First-principles data

Compound; Space group; Case; Functional; Remark; Electron affinity [eV]; experiment
RhPoBr; -; neutral Po vacancy (V_Po) in a sheet, 36 atoms per supercell; TM; doubtful; 3.97; -
TlCuBiCl₆; C2; (100) face, 10.4-Å-thick slab; DFT (PBEsol); -; 6.36; -
InB₂P₂As; P3m1; (112̄0) face, 5.2-Å-thick slab; r2SCAN+SOC; -; 4.44; -
LiLaGe₂; Pnma; (001) face, 5.4-Å-thick slab; r2SCAN+SOC; -; 3.00; -
Mg₂CdZn₂Se₅; I4̄m2; (100) face, 4.1-Å-thick slab; hybrid DFT (HSE06); -; 3.22; -
In₂Al₃P₂As₃; C2; (100) face, 13.6-Å-thick slab; r2SCAN+SOC; -; 3.41; -
CdHgSeTe; R3m; (112̄0) face, 6.7-Å-thick slab; DFT (LDA); -; 4.57; -
KNaZnSe2; -; (001) film, about 8 Å thick (on the ordered crystal's own axes); DFT (r2SCAN); -; 2.35; -
ordered InP₀.₆As₀.₄; C2; (100) face, 14.1-Å-thick slab; DFT (r2SCAN); -; 3.49; -
YZnAsO; R3̄m; (112̄0) face, 5.9-Å-thick slab; DFT (LDA); -; 3.28; -
Li₂PbGeS₃Se; Cm; (010) face, 9.2-Å-thick slab; HSE03; -; 2.93; -
BaCrO₄; Cmcm; (001) face, 15.9-Å-thick slab; rVV10; -; 4.44; -
CaHI; P4/nmm; two-dimensional (2D) nanosheet, layer count 2; r2SCAN+D3(BJ); -; 2.61; -
Cs₂KI₃; P3̄m1; (112̄0) face, 10.5-Å-thick slab; r2SCAN+D3(BJ)+SOC; -; 1.26; -
imiterite (Ag₂HgS₂); P2₁/c; (010) face, 15.7-Å-thick slab; r2SCAN+SOC; -; 4.60; -
ZnAlPS; R3m; (112̄0) face, 9.6-Å-thick slab; HISS; -; 3.75; -
TeO2; Fdd2; (010) surface, 7.9 Å film; r2SCAN+D4; -; 2.70; -
laurionite-type SrHOI; -; (010) face, 10.5-Å-thick slab; DFT (r2SCAN); -; 1.39; -
ZnSe; R3m; (112̄0) face, 8.0-Å-thick slab; DFT (PBEsol); -; 3.71; ZnSe (cubic, F-43m): electron affinity 4.09 eV
RbBiF₆; R3̄; (112̄0) face, 15.7-Å-thick slab; hybrid DFT (HSE06); -; 6.12; -
Mo₂SSe₂Te; Cm; two-dimensional (2D) nanosheet, layer count 3; HISS; doubtful; 3.48; -
Ca₂Au₂AsSb; P3m1; (112̄0) face, 4.5-Å-thick slab; MVS; -; 2.91; -
KGeTe3; P-1; (001) surface, 6.5 Å film; r2SCAN+rVV10; -; 3.47; -
CaVAs₂O₈; C2/m; (100) face, 4.0-Å-thick slab; HSEsol; -; 6.21; -